a (11-20)-oriented strontium zinc oxide surface (R-3m) (7.6 Å film) was studied in PBEsol, where its VBM depth below vacuum equals 4.69 eV.

Within PET-OMat-S+D3(BJ) (machine-learned potential), Sb substituting for P (8-fold site) in Sr2HgP2 (Cmc21) (1 in 12) is found to have an energy of substitution of 0.37 eV.

Within PET-OMat-S (machine-learned potential), In3Pt4Rh2Sn5 (Pm) is found to have a volume of 21.4 Å3/atom.

Within PBEsol, PtZn3 (Pmmn) is found to have a ΘD (elastic) of 281.5 K.